When a Pt substitutional on Ir in IrGe₄ (P3₁21, trigonal) (1 in 6) is calculated with PBEsol, the ΔE_sub is -0.02 eV.
We ran r²SCAN+SOC on a Ru substitutional on Ir in Ir₂CoGa₄ (R3̄m, rhombohedral) (1 in 8) and found that its ΔE_sub is 0.67 eV.
We ran PET-OMat-S (machine-learned potential) on a Sb substitutional on Se (next to 1 Cu) in CsLa₂CuSe₄ (Cmcm, orthorhombic) (1 in 16) and found that its ΔE_sub is 2.83 eV.
We ran MACE-MPA-0+D3(BJ) (machine-learned potential) on a Sn substitutional on Ga (site 1 of 3) in In₃Ga₃P₅As (Pm, monoclinic) (1 in 6) and found that its ΔE_sub is 0.85 eV.